GGA-PBEsol run on orthorhombic GeSiW [Ibam], (100) slab, 12.0 Å film finished: work function = 4.49 eV
GGA-PBEsol run on rhombohedral Cd4HgTe5 [R3m] finished: lowest optical phonon at the zone centre (negative if imaginary) = 17.84 cm⁻¹
GGA-PBE run on rhombohedral Sb [R-3m], (11-20) surface, 6.6 Å film finished: ionization potential = 4.69 eV
rev-vdW-DF2 run on trigonal Mo4SeTe7 [P3m1], neutral H_i center, 36-atom cell (remark: doubtful: the moment doesn't fit the electron count, so bands are partly filled on this k-mesh) finished: calculated gap between filled and empty levels = 0.000 eV
PET-OMAD-S (machine-learned potential) run on rhombohedral NiRu [R-3m], neutral Ni_Ru center, 32-atom cell, Ru-rich finished: formation energy = -0.65 eV
PBE+D3(BJ) run on monoclinic Bi4SSeTe4 [C2/m], freestanding sheet, 1 layer finished: formation energy = -0.23 eV/atom
LDA run on scheelite-type O4SiZr, (001) slab, 5.3 Å film (remark: doubtful: it includes the strain energy of another functional's geometry) finished: surface energy = 1.36 J/m2
r²SCAN+rVV10 run on Mn2Zr Laves phase, (10-10) slab, 4.2 Å film finished: density of states within about 0.2 eV of the Fermi level = 0.797 states/eV per atom, spin polarisation near the Fermi level = -24.89 %, largest spin moment on one atom = 3.547 μB
PW91 run on triclinic Br2Cl6HfZr [P1] (remark: doubtful: it includes the strain energy of another functional's geometry) finished: formation energy = -1.81 eV/atom
GGA-PBEsol run on Mn2V2O7 [C2/m] finished: formation energy = -2.09 eV/atom
PET-OMat-S (machine-learned potential) run on orthorhombic Ge3Pt2 [Pnma], (001) slab, 9.3 Å film finished: surface energy = 0.96 J/m2
PBE+D3(BJ) run on beta-InSe [P6_3/mmc] finished: volume = 29.4 Å³/atom
HSE06@PBE run on 2H-WTe2 [P63/mmc], sheet, 1 layer finished: calculated smallest direct gap = 1.534 eV
r²SCAN run on orthorhombic Co3Ir2 [Immm], (001) slab, 12.9 Å film (remark: doubtful) finished: work function = 4.83 eV
AM05 run on WSSe, neutral W vacancy in a sheet, 36-atom cell (remark: doubtful) finished: electron affinity = 5.34 eV
r²SCAN run on rutile (O2Ti), (100) slab, 11.5 Å film finished: electron affinity = 5.58 eV [lab value: O2Ti (rutile, P42/mnm): electron affinity 4 eV (single crystal, vacuum-reduced n-type, derived using Au work function 4.9 eV, Au Schottky barrier height)]
LAK run on rhombohedral Fe9GdY2 [R3m] (remark: doubtful: it includes the strain energy of another functional's geometry) finished: formation energy = 0.18 eV/atom
GGA-PBE run on orthorhombic HfO4Zr [Cmmm], (010) slab, 10.4 Å film finished: ionization potential = 6.92 eV
r²SCAN run on cubic AlGaNb6 [Pm-3], neutral Al_Nb center, 32-atom cell, from the pure elements finished: formation energy = -0.55 eV
GGA-PBEsol run on rhombohedral Pb5S3Te2 [R-3m], (11-20) slab, 4.3 Å film finished: electron affinity = 3.29 eV
TPSS run on BiSb3Se6, Sn_Sb center (site 1 of 3) in a sheet, 1 in 6 (remark: doubtful: the moment doesn't fit the electron count, so bands are partly filled on this k-mesh) finished: net spin moment of the cell = 0.777 μB, largest spin moment on one atom = 0.154 μB
HSE03 run on rhombohedral GaO3Sc [R3c] finished: calculated band gap = 5.40 eV
SCAN run on orthorhombic Au2La [Imma], neutral v_La center, 24-atom cell, La-rich (remark: doubtful: it includes the strain energy of another functional's geometry) finished: formation energy = 3.90 eV
PBE0@PBE run on rhombohedral BiS2Tl [R-3m] finished: calculated smallest direct gap = 1.059 eV [lab value: band gap 0.4 eV]